Calculated properties

[r²SCAN+rVV10] Hg3Tc2O8 (space group P-1): density = 6.71 g/cm³, energy above competing phases = 6 meV/atom, cohesive energy = 4.09 eV/atom
[r²SCAN+U] Li4MnCr3O8 (space group C2/m): density = 4.31 g/cm³, energy above competing phases = 16 meV/atom
[DFT-PBE] cobalt arsenide sulfide (space group Pmn21): density = 6.16 g/cm³, energy above competing phases = -83 meV/atom, cohesive energy = 4.14 eV/atom, states at Fermi level = 0.075 per eV per atom [measured: CoAsS (cobaltite, Pca21): density 6.33 g/cm³ (natural mineral)]
[DFT-PBE] Zr2FeCo3 (space group P63/mmc): density = 8.22 g/cm³, cohesive energy = 5.71 eV/atom, states at Fermi level = 1.18 per eV per atom